Calculated properties

According to r2SCAN+SOC, NiPdSe2 (Pnnm, No. 58) has a density of states within about 0.2 eV of the Fermi level of 0.521 states/eV per atom. At the DFT-LDA level, full-Heusler Co2SnTi (ε_biax = -1.5% in the (110) plane) shows a magnetic moment of 0.34 μB/atom. In the lab, unstrained Co2SnTi (Heusler, L2_1, Fm-3m) shows a saturation moment per atom of 0.472 μB. According to DFT-LDA, Cu2FeGeSe4 (Pmn21) (remark: not the ground state) has a density of states within about 0.4 eV of the Fermi level of 0.457 states/eV per atom, a spin polarisation near the Fermi level of -70.31 % and a largest spin moment on one atom of 3.234 μB. At the DFT (r2SCAN) level, O2P (I41/amd, No. 141) shows a volume of 9.9 Å³/atom. At the DFT (r2SCAN) level, As2Ge4K4PSb (Cm, No. 8) shows a theoretical smallest direct gap of 0.645 eV. According to DFT (r2SCAN), CaRhSe3 (Cmcm, No. 63) (ε_biax = +2% in the (001) plane) has a volume of 21.5 Å³/atom. According to PET-OMat-S (machine-learned potential), Ga2IrLa (Cmcm, No. 63) has a volume of 21.2 Å³/atom. According to DFT (PBEsol), HgPbSSe (P2/m, No. 10) has a formation energy of -0.28 eV/atom.